## (110)-oriented SrMgLaIn surface in No. 216, film 11.2 angstroms in thickness
HSE03 results
density of states within about 0.2 eV of the Fermi level: 0.753 states/eV per atom

## (111)-oriented vacancy-ordered double perovskite Rb2ZrCl6 surface in No. 225, film 17.5 angstroms in thickness
DFT-HSE06 results
ionization energy: 7.86 eV

## ZnMoO4 in P2/c, Cu substituting for Zn, 1 in 4
DFT-r2SCAN results
lattice constant a: 4.669 Å
lattice constant b: 5.775 Å
lattice constant c: 4.844 Å
mean distance from the doped site to its 6 nearest neighbours: 2.080 Å
change in volume per atom: -0.141 %

## BaAgI3 in No. 12, neutral I vacancy defect (Vac_I) (next to 2 Ag), supercell size: 30 atoms
DFT-r2SCAN results
computed widest gap near the Fermi level: 2.412 eV
computed gap between filled and empty levels: 0.000 eV

## La3NiAlS7 in No. 173, Bi incorporated on the Ni sublattice (Bi_Ni), 1-in-4 replacement
r2SCAN+rVV10 results
remark: not the ground state
net spin moment of the cell: 5 μB
largest spin moment on one atom: 1.411 μB

## TaNbCN in P3m1, Cl substituting for N (site 3 of 3), 1 in 12
DFT-HSE06 results
substitution energy: 5.05 eV

## (010)-oriented AgGeSiP3 surface in No. 8, film 5.6 angstroms in thickness
DFT-r2SCAN results
density of states within about 0.2 eV of the Fermi level: 0.368 states/eV per atom

## Cs2PdTe2 in No. 55, Ga incorporated on the Pd sublattice (Ga_Pd), 1-in-8 replacement
DFT-PBEsol results
remark: doubtful: it relaxed to a cell whose proportions differ from the given one's by over 8%
substitution energy: 1.23 eV

## Ga3Al2BAs6 in No. 8
PET-OMAD-S (machine-learned potential) results
elastic Debye temperature: 349.2 K

## KAuCdS2 in P2/c, (010) surface, 10.7 Å film
DFT-HSE06 results
mean distance to the nearest neighbour: 2.553 Å
distance between the film's outermost nuclei: 9.677 Å
shortest distance between two atoms: 2.320 Å

## triclinic CuWO4 in P-1, (110) surface, 6.9 Å film
HISS results
remark: not the ground state; doubtful: this k-mesh is coarse for a metal
electron affinity: 4.78 eV

## W2Co2NiRh in No. 5
DFT-HSE06 results
density of states within about 0.4 eV of the Fermi level: 0.569 states/eV per atom

## (10-10)-oriented Mg3RhPt2In3 surface in No. 189, film 20.0 angstroms in thickness
DFT-r2SCAN results
density of states within about 0.2 eV of the Fermi level: 0.435 states/eV per atom

## CoNi5S8 in No. 216, Se incorporated on the S sublattice (Se_S) (next to 4 Ni), 12.5% Se-doped
DFT-HSE06 results
density of states within about 0.4 eV of the Fermi level: 0.309 states/eV per atom

## (010)-oriented CoPS surface in No. 31, film 13.1 angstroms in thickness
r2SCAN+rVV10 results
work function: 5.21 eV

## WPd9Zn2 in No. 123, Au incorporated on the Pd sublattice (Au_Pd) (site 3 of 4), 11.1% Au-doped
DFT-HSE06 results
density of states within about 0.4 eV of the Fermi level: 0.288 states/eV per atom